DFT results

| Formula | Space group | Theory | Result |
|---|---|---|---|
| tetragonal TiW2B2 | P4/mbm | DFT (r2SCAN) | NN B–B separation 1.89 Å; shortest W–B distance 2.37 Å; shortest Ti–B distance 2.41 Å |
| Pd5CuGa6 | Cmmm | DFT (r2SCAN) | shortest Cu–Ga distance 2.63 Å; shortest Pd–Ga distance 2.64 Å |
| rhombohedral HfHSeBr | R3m | r2SCAN+rVV10 | shortest Hf–H distance 2.06 Å; shortest Hf–Se distance 2.67 Å; shortest H–Br distance 2.74 Å |
| hexagonal Gd3CuSnS7 | P63 | DFT (r2SCAN) | shortest Cu–S distance 2.22 Å; shortest Sn–S distance 2.38 Å; shortest Gd–S distance 2.75 Å |
| Th2Ni17-type Ti2Be17 | - | DFT (r2SCAN) | NN Be–Be separation 2.10 Å; shortest Ti–Be distance 2.52 Å |
| orthorhombic Pd2CuIn | Pmmn | DFT (r2SCAN) | shortest Pd–Cu distance 2.70 Å; shortest Pd–In distance 2.71 Å |
| LaScIr | P4/nmm | DFT (r2SCAN) | shortest La–Ir distance 2.70 Å; shortest Sc–Ir distance 2.75 Å |
| La2TeS | R-3m | r2SCAN+rVV10 | shortest La–S distance 2.92 Å; shortest La–Te distance 3.26 Å |
| Ca2PdZn3 | R-3m | DFT (r2SCAN) | NN Zn–Zn separation 2.70 Å; shortest Pd–Zn distance 2.75 Å; shortest Ca–Pd distance 3.17 Å |
| orthorhombic La2Zn5In | Cmcm | DFT (r2SCAN) | NN Zn–Zn separation 2.56 Å; shortest Zn–In distance 2.68 Å; shortest La–Zn distance 3.16 Å |
| orthorhombic K2LiPuCl5 | Cmc21 | r2SCAN+U | shortest Li–Cl distance 2.28 Å; shortest Pu–Cl distance 2.82 Å; shortest K–Cl distance 3.11 Å |
| PdPt2In2 | C2/c | DFT (r2SCAN) | shortest Pd–In distance 2.74 Å; NN Pt–Pt separation 2.75 Å |
| NdYCrN4 | P21/m | DFT (r2SCAN) | shortest Cr–N distance 1.69 Å; shortest Y–N distance 2.34 Å; shortest Nd–N distance 2.49 Å |
| tetragonal CaCoPtGe2 | I-4m2 | DFT (r2SCAN) | shortest Co–Ge distance 2.44 Å; shortest Pt–Ge distance 2.44 Å; shortest Ca–Ge distance 3.21 Å |
| monoclinic HgAt3 | C2 | r2SCAN+rVV10 | shortest Hg–At distance 2.90 Å; NN At–At separation 3.10 Å |
| orthorhombic Mg2CdWN4 | Pmn21 | DFT (r2SCAN) | shortest W–N distance 1.86 Å; shortest Mg–N distance 2.07 Å; shortest Cd–N distance 2.25 Å |
| tetragonal Rb2CoF4 | I4/mmm | r2SCAN+U | shortest Co–F distance 2.03 Å; shortest Rb–F distance 2.83 Å |
| orthorhombic SrMnHf2N4 | Cmcm | DFT (r2SCAN) | shortest Mn–N distance 1.95 Å; shortest Hf–N distance 2.10 Å; shortest Sr–N distance 2.55 Å |
| tetragonal Mg2Pt3CuSi4 | P-4m2 | DFT (r2SCAN) | shortest Pt–Si distance 2.38 Å; shortest Cu–Si distance 2.43 Å; shortest Mg–Si distance 2.92 Å |
| C15H15CuN2O6P | P-1 | r2SCAN+rVV10 | shortest Cu–O distance 1.94 Å |
| monoclinic Y4ZnPSe2 | P2/m | DFT (r2SCAN) | shortest Y–P distance 2.81 Å; shortest Y–Zn distance 2.85 Å; shortest Y–Se distance 2.90 Å |
| tetragonal Y2Rh3AuGe4 | P-4m2 | DFT (r2SCAN) | shortest Rh–Ge distance 2.38 Å; shortest Au–Ge distance 2.56 Å; shortest Y–Rh distance 3.21 Å |
| cubic HfCu2Zn | Fm-3m | DFT (r2SCAN) | shortest Cu–Zn distance 2.65 Å; shortest Hf–Cu distance 2.65 Å |
| rhombohedral Mg3NiCl8 | R-3m | r2SCAN+U+rVV10 | shortest Ni–Cl distance 2.43 Å; shortest Mg–Cl distance 2.48 Å |